Simulation summary

* K2MnSiO5 in P21: r2SCAN+U E_f -2.28 eV per atom
* Th2PtSi3 in #20: r2SCAN E_f -1.05 eV per atom
* La2Cu2SeS3 in P21, no spin: PBE E_f -1.45 eV per atom
* KNaHgTe2 in #10: r2SCAN E_f -0.84 eV per atom